Computed values

[r2SCAN+rVV10] Ca-Si co-doped wurtzite AlN with 16.7% Ca and 16.7% Si on the cation sites, (0001) layer biaxially strained by +2%, one quasi-random Al32Ca8Si8N48 structure, one polar domain (remark: not checked against measurements): stiffness tensor element c11 = 284 GPa, stiffness tensor element c12 = 107 GPa, stiffness tensor element c13 = 99 GPa, stiffness tensor element c33 = 266 GPa, stiffness tensor element c44 = 100 GPa
[LDA] vacancy-compensated La-doped Pca2₁ ZrO2, La on 6.25% of cation sites and vacancies on 1.56% of O sites, coherently strained (001) film, -2% biaxial, disorder represented by one Zr30La2O63 quasirandom cell, single ferroelectric domain, 1-axis long, 3-axis parallel to the fluorite-referenced polarization (remark: not checked against measurements): stiffness tensor element c11 = 410 GPa, stiffness tensor element c22 = 357 GPa, stiffness tensor element c33 = 388 GPa, stiffness tensor element c23 = 142 GPa, stiffness tensor element c13 = 148 GPa, stiffness tensor element c12 = 186 GPa
[PBEsol] vacancy-compensated Zn-doped Pca2₁ Hf0.5Zr0.5O2, Zn on 3.12% of cation sites and vacancies on 1.56% of O sites, stress-free, one Zr16Hf15ZnO63 SQS, monodomain, 1 = long axis, 3 = polarization direction with fluorite as the nonpolar reference (remark: not checked against measurements): stiffness tensor element c11 = 353 GPa, stiffness tensor element c22 = 369 GPa, stiffness tensor element c33 = 370 GPa, stiffness tensor element c23 = 125 GPa, stiffness tensor element c13 = 111 GPa, stiffness tensor element c12 = 138 GPa
[PBEsol] Mg-Mo co-doped wurtzite GaN with 12.5% Mg and 4.17% Mo on the cation sites, zero stress, single Ga40Mg6Mo2N48 SQS, monodomain state (remark: not checked against measurements): stiffness tensor element c11 = 301 GPa, stiffness tensor element c12 = 121 GPa, stiffness tensor element c13 = 93 GPa, stiffness tensor element c33 = 306 GPa, stiffness tensor element c44 = 79 GPa
[PBEsol] wz-GaN with a cation-site Sc concentration of 8.33%, zero stress, single Ga44Sc4N48 SQS, monodomain state (remark: not checked against measurements): stiffness tensor element c11 = 320 GPa, stiffness tensor element c12 = 131 GPa, stiffness tensor element c13 = 103 GPa, stiffness tensor element c33 = 335 GPa, stiffness tensor element c44 = 85 GPa
[PBEsol] Pca2₁ HfO2:N (3.12% anion-site substitution, 1.56% of O sites vacant for charge compensation), (111) layer strained -2% along both in-plane axes, Hf32O61N2 cell, single ferroelectric domain, long axis labeled 1, polarized along axis 3 relative to the fluorite structure (remark: not checked against measurements): stiffness tensor element c11 = 430 GPa, stiffness tensor element c22 = 407 GPa, stiffness tensor element c33 = 407 GPa, stiffness tensor element c23 = 146 GPa, stiffness tensor element c13 = 143 GPa, stiffness tensor element c12 = 180 GPa
[PBEsol] titanium-doped Hf0.5Zr0.5O2 in the polar Pca2_1 phase, Ti on 6.25% of cation sites, coherently strained (111) film, -1% biaxial, disorder represented by one Hf15Zr15Ti2O64 quasirandom cell, single ferroelectric domain, 1-axis long, 3-axis parallel to the fluorite-referenced polarization (remark: not checked against measurements): stiffness tensor element c11 = 386 GPa, stiffness tensor element c22 = 388 GPa, stiffness tensor element c33 = 373 GPa, stiffness tensor element c23 = 128 GPa, stiffness tensor element c13 = 117 GPa, stiffness tensor element c12 = 154 GPa
[r2SCAN] wurtzite GaN with Sr on 4.17% of the cation sites and Zr on 4.17% of the cation sites, stress-free, one quasi-random Ga44Sr2Zr2N48 cell, single domain (remark: not checked against measurements): stiffness tensor element c11 = 318 GPa, stiffness tensor element c12 = 130 GPa, stiffness tensor element c13 = 102 GPa, stiffness tensor element c33 = 334 GPa, stiffness tensor element c44 = 85 GPa
[HSE06] wz-Al0.75Sc0.25N with a cation-site In concentration of 8.33%, zero stress, single Al32Sc12In4N48 SQS, monodomain state (remark: not checked against measurements): stiffness tensor element c11 = 317 GPa, stiffness tensor element c12 = 143 GPa, stiffness tensor element c13 = 126 GPa, stiffness tensor element c33 = 250 GPa, stiffness tensor element c44 = 98 GPa
[HSE06] Zn-Ti co-doped wurtzite Al0.67Sc0.33N with 4.17% Zn and 4.17% Ti on the cation sites, zero stress, single Al28Sc16Ti2Zn2N48 SQS, monodomain state (remark: not checked against measurements): stiffness tensor element c11 = 304 GPa, stiffness tensor element c12 = 149 GPa, stiffness tensor element c13 = 134 GPa, stiffness tensor element c33 = 193 GPa, stiffness tensor element c44 = 100 GPa
[r2SCAN+rVV10] vacancy-compensated Mg-doped Pca2₁ Hf0.5Zr0.5O2, Mg on 3.12% of cation sites and vacancies on 1.56% of O sites, coherently strained (001) film, -2% biaxial, disorder represented by one Zr16Hf15MgO63 quasirandom cell, single ferroelectric domain, 1-axis long, 3-axis parallel to the fluorite-referenced polarization (remark: not checked against measurements): stiffness tensor element c11 = 440 GPa, stiffness tensor element c22 = 400 GPa, stiffness tensor element c33 = 422 GPa, stiffness tensor element c23 = 152 GPa, stiffness tensor element c13 = 140 GPa, stiffness tensor element c12 = 198 GPa
[HSE06] Li-Ti co-doped wurtzite GaN with 12.5% Li and 25% Ti on the cation sites, zero stress, single Ga30Ti12Li6N48 SQS, monodomain state (remark: not checked against measurements): stiffness tensor element c11 = 282 GPa, stiffness tensor element c12 = 122 GPa, stiffness tensor element c13 = 101 GPa, stiffness tensor element c33 = 234 GPa, stiffness tensor element c44 = 81 GPa
[HSE06] gadolinium- and cerium-doped Pca2_1 HfO2 with the two dopants on 6.25% and 3.12% of the cation sites respectively and 1.56% of the O sites vacant for charge compensation, stress-free, one Hf29Gd2CeO63 SQS, monodomain, 1 = long axis, 3 = polarization direction with fluorite as the nonpolar reference (remark: not checked against measurements): stiffness tensor element c11 = 348 GPa, stiffness tensor element c22 = 396 GPa, stiffness tensor element c33 = 394 GPa, stiffness tensor element c23 = 129 GPa, stiffness tensor element c13 = 107 GPa, stiffness tensor element c12 = 136 GPa
[r2SCAN+rVV10] wz-AlN with a cation-site Yb concentration of 33.3%, zero stress, single Al32Yb16N48 SQS, monodomain state (remark: not checked against measurements): stiffness tensor element c11 = 276 GPa, stiffness tensor element c12 = 139 GPa, stiffness tensor element c13 = 127 GPa, stiffness tensor element c33 = 227 GPa, stiffness tensor element c44 = 86 GPa
[LDA] vacancy-compensated Sr-doped Pca2₁ HfO2, Sr on 6.25% of cation sites and vacancies on 3.12% of O sites, coherently strained (001) film, -2% biaxial, disorder represented by one Hf30Sr2O62 quasirandom cell, single ferroelectric domain, 1-axis long, 3-axis parallel to the fluorite-referenced polarization (remark: not checked against measurements): stiffness tensor element c11 = 424 GPa, stiffness tensor element c22 = 351 GPa, stiffness tensor element c33 = 390 GPa, stiffness tensor element c23 = 138 GPa, stiffness tensor element c13 = 149 GPa, stiffness tensor element c12 = 188 GPa
[HSE06] polar orthorhombic (Pca21) ZrO2 with Al on 6.25% of the cation sites, compensating vacancies on 1.56% of the O sites and uncompensated vacancies on 3.12% of the O sites, stress-free, one quasi-random Zr30Al2O61 cell, single domain, axis 1 the long one and 3 along the polarization as counted from fluorite (remark: not checked against measurements): stiffness tensor element c11 = 329 GPa, stiffness tensor element c22 = 381 GPa, stiffness tensor element c33 = 380 GPa, stiffness tensor element c23 = 131 GPa, stiffness tensor element c13 = 103 GPa, stiffness tensor element c12 = 131 GPa
[r2SCAN+rVV10] Pca2₁ ZrO2:N (6.25% anion-site substitution, 3.12% of O sites vacant for charge compensation), at zero stress, Zr32O58N4 supercell without domain walls, tensor axes: 1 long axis, 3 along P (P = 0 in fluorite) (remark: not checked against measurements; the polar phase is strongly distorted; a more distorted form of the stress-free polar phase is lower): stiffness tensor element c11 = 360 GPa, stiffness tensor element c22 = 419 GPa, stiffness tensor element c33 = 412 GPa, stiffness tensor element c23 = 140 GPa, stiffness tensor element c13 = 111 GPa, stiffness tensor element c12 = 142 GPa
[r2SCAN+rVV10] Mg-Zr co-doped wurtzite GaN with 16.7% Mg and 16.7% Zr on the cation sites, zero stress, single Ga32Mg8Zr8N48 SQS, monodomain state (remark: not checked against measurements): stiffness tensor element c11 = 282 GPa, stiffness tensor element c12 = 133 GPa, stiffness tensor element c13 = 112 GPa, stiffness tensor element c33 = 245 GPa, stiffness tensor element c44 = 77 GPa
[PBEsol] Na-Al co-doped wurtzite ZnO with 8.33% Na and 8.33% Al on the cation sites, zero stress, single Zn40Na4Al4O48 SQS, monodomain state (remark: not checked against measurements): stiffness tensor element c11 = 184 GPa, stiffness tensor element c12 = 109 GPa, stiffness tensor element c13 = 97 GPa, stiffness tensor element c33 = 182 GPa, stiffness tensor element c44 = 35 GPa
[r2SCAN+rVV10] wurtzite AlN with In on 8.33% of the cation sites, (0001) film at +1% biaxial strain, one quasi-random Al44In4N48 cell, single domain (remark: not checked against measurements): stiffness tensor element c11 = 368 GPa, stiffness tensor element c12 = 124 GPa, stiffness tensor element c13 = 105 GPa, stiffness tensor element c33 = 345 GPa, stiffness tensor element c44 = 116 GPa
[r2SCAN] wurtzite AlN doped with Be on 18.8% of cation sites and charge-compensated by vacancies on 6.25% of the N sites, zero stress, single Al39Be9N45 SQS, monodomain state (remark: not checked against measurements): stiffness tensor element c11 = 344 GPa, stiffness tensor element c12 = 124 GPa, stiffness tensor element c13 = 101 GPa, stiffness tensor element c33 = 325 GPa, stiffness tensor element c44 = 106 GPa
[r2SCAN+rVV10] silicon-doped Hf0.5Zr0.5O2 in the polar Pca2_1 phase, Si on 6.25% of cation sites, coherently strained (001) film, -3% biaxial, disorder represented by one Hf15Zr15Si2O64 quasirandom cell, single ferroelectric domain, 1-axis long, 3-axis parallel to the fluorite-referenced polarization (remark: not checked against measurements): stiffness tensor element c11 = 456 GPa, stiffness tensor element c22 = 377 GPa, stiffness tensor element c33 = 371 GPa, stiffness tensor element c23 = 157 GPa, stiffness tensor element c13 = 138 GPa, stiffness tensor element c12 = 206 GPa
[r2SCAN+rVV10] Ca-Hf co-doped wurtzite AlN with 8.33% Ca and 8.33% Hf on the cation sites, (0001) layer biaxially strained by -2%, one quasi-random Al40Ca4Hf4N48 structure, one polar domain (remark: not checked against measurements): stiffness tensor element c11 = 356 GPa, stiffness tensor element c12 = 160 GPa, stiffness tensor element c13 = 123 GPa, stiffness tensor element c33 = 339 GPa, stiffness tensor element c44 = 90 GPa
[r2SCAN] polar orthorhombic (Pca21) HfO2 with Al on 6.25% of the cation sites and compensating vacancies on 1.56% of the O sites, stress-free, one quasi-random Hf30Al2O63 cell, single domain, axis 1 the long one and 3 along the polarization as counted from fluorite (remark: not checked against measurements): stiffness tensor element c11 = 320 GPa, stiffness tensor element c22 = 397 GPa, stiffness tensor element c33 = 407 GPa, stiffness tensor element c23 = 133 GPa, stiffness tensor element c13 = 93 GPa, stiffness tensor element c12 = 123 GPa
[r2SCAN] Hf0.5Zr0.5O2:(Y,F) in the polar Pca2₁ phase, 6.25% cation-site Y and 3.12% anion-site F, stress-free, one Hf15Zr15Y2O62F2 SQS, monodomain, 1 = long axis, 3 = polarization direction with fluorite as the nonpolar reference (remark: not checked against measurements): stiffness tensor element c11 = 357 GPa, stiffness tensor element c22 = 389 GPa, stiffness tensor element c33 = 384 GPa, stiffness tensor element c23 = 128 GPa, stiffness tensor element c13 = 105 GPa, stiffness tensor element c12 = 138 GPa
[r2SCAN+rVV10] wurtzite-structure AlN with an overall cation-site Y fraction of 8.33% and the dopants filling adjacent cation layers along c in turn, fully relaxed Al44Y4N48 supercell, single-domain (remark: not checked against measurements): stiffness tensor element c11 = 356 GPa, stiffness tensor element c12 = 134 GPa, stiffness tensor element c13 = 115 GPa, stiffness tensor element c33 = 332 GPa, stiffness tensor element c44 = 97 GPa
[PBEsol] wz-Al0.83Sc0.17N with a cation-site Lu concentration of 8.33%, zero stress, single Al36Sc8Lu4N48 SQS, monodomain state (remark: not checked against measurements): stiffness tensor element c11 = 302 GPa, stiffness tensor element c12 = 145 GPa, stiffness tensor element c13 = 126 GPa, stiffness tensor element c33 = 226 GPa, stiffness tensor element c44 = 96 GPa
[HSE06] wz-Al0.67Sc0.33N with a cation-site Gd concentration of 4.17%, zero stress, single Al30Sc16Gd2N48 SQS, monodomain state (remark: not checked against measurements): stiffness tensor element c11 = 298 GPa, stiffness tensor element c12 = 148 GPa, stiffness tensor element c13 = 132 GPa, stiffness tensor element c33 = 197 GPa, stiffness tensor element c44 = 101 GPa
[r2SCAN] gadolinium- and germanium-doped Pca2_1 ZrO2 with the two dopants on 6.25% and 3.12% of the cation sites respectively and 1.56% of the O sites vacant for charge compensation, stress-free, one Zr29Gd2GeO63 SQS, monodomain, 1 = long axis, 3 = polarization direction with fluorite as the nonpolar reference (remark: not checked against measurements): stiffness tensor element c11 = 306 GPa, stiffness tensor element c22 = 373 GPa, stiffness tensor element c33 = 377 GPa, stiffness tensor element c23 = 128 GPa, stiffness tensor element c13 = 104 GPa, stiffness tensor element c12 = 126 GPa
[r2SCAN] vacancy-compensated Gd-doped Pca2₁ HfO2, Gd on 12.5% of cation sites and vacancies on 3.12% of O sites, coherently strained (001) film, -2% biaxial, disorder represented by one Hf28Gd4O62 quasirandom cell, single ferroelectric domain, 1-axis long, 3-axis parallel to the fluorite-referenced polarization (remark: not checked against measurements): stiffness tensor element c11 = 386 GPa, stiffness tensor element c22 = 393 GPa, stiffness tensor element c33 = 416 GPa, stiffness tensor element c23 = 151 GPa, stiffness tensor element c13 = 134 GPa, stiffness tensor element c12 = 185 GPa
[r2SCAN+rVV10] vacancy-compensated Ga-doped Pca2₁ Hf0.5Zr0.5O2, Ga on 6.25% of cation sites and vacancies on 1.56% of O sites, coherently strained (111) film, 0% biaxial, disorder represented by one Hf15Zr15Ga2O63 quasirandom cell, single ferroelectric domain, 1-axis long, 3-axis parallel to the fluorite-referenced polarization (remark: not checked against measurements): stiffness tensor element c11 = 339 GPa, stiffness tensor element c22 = 392 GPa, stiffness tensor element c33 = 397 GPa, stiffness tensor element c23 = 133 GPa, stiffness tensor element c13 = 105 GPa, stiffness tensor element c12 = 135 GPa
[PBEsol] Sc,Nb-codoped polar orthorhombic Hf0.5Zr0.5O2 (Pca2₁) with 12.5% Sc and 12.5% Nb on the cation sites, stress-free, one Hf12Zr12Sc4Nb4O64 SQS, monodomain, 1 = long axis, 3 = polarization direction with fluorite as the nonpolar reference (remark: not checked against measurements): stiffness tensor element c11 = 347 GPa, stiffness tensor element c22 = 371 GPa, stiffness tensor element c33 = 363 GPa, stiffness tensor element c23 = 121 GPa, stiffness tensor element c13 = 100 GPa, stiffness tensor element c12 = 133 GPa